Simulation summary

Sr3Zn4Sn4 in Immm was studied in r²SCAN, where its interband ε2 (3 eV) equals 14 and its interband ε2 (5 eV) equals 5.8.

Ba2SrMg9 in R-3m was studied in r²SCAN, where its interband ε2 (0.5 eV) equals 116, its interband ε2 (0.75 eV) equals 60, its interband ε2 (1 eV) equals 32, its interband ε2 (1.25 eV) equals 18, its interband ε2 (1.5 eV) equals 13 and its interband ε2 (2 eV) equals 12.